| Compound | Space group | System | Method | Remark | Result |
|---|---|---|---|---|---|
| orthorhombic CdHgS2 | Pmn2_1 | S_{Cd}, in the growth that favours it most | r²SCAN+rVV10 with HSE06 band edges | further charges may be stable | E_form at the VBM (q = +2) 0.89 eV; E_form at the VBM (q = +1) 1.08 eV; E_form at the VBM (q = 0) 1.86 eV |
| CaAl2Si2-type BaMg2As2 | P-3m1 | interstitial As, in the growth that favours it most | r²SCAN+rVV10 with HSE06 band edges | further charges may be stable | E_form at the VBM (q = +3) 0.86 eV; E_form at the VBM (q = +2) 1.12 eV; E_form at the VBM (q = +1) 1.53 eV; E_form at the VBM (q = 0) 2.44 eV; E_form at the VBM (q = -1) 3.60 eV; E_form at the VBM (q = -2) 5.32 eV |
| monoclinic CdMgTe2 | Cm | Li_{Mg}, site 2a at 0.25 0 0.75, in the growth that favours it most | r²SCAN+rVV10 with HSE06 band edges | - | E_form at the VBM (q = +1) 1.36 eV; E_form at the VBM (q = 0) 1.29 eV; E_form at the VBM (q = -1) 1.39 eV |
| trigonal ZnCdSe2 | P3m1 | Se_{Cd}, in the growth that favours it most | r²SCAN+rVV10 with HSE06 band edges | further charges may be stable | E_form at the VBM (q = +2) 0.73 eV; E_form at the VBM (q = +1) 0.94 eV; E_form at the VBM (q = 0) 1.47 eV; E_form at the VBM (q = -1) 2.87 eV; E_form at the VBM (q = -2) 4.17 eV |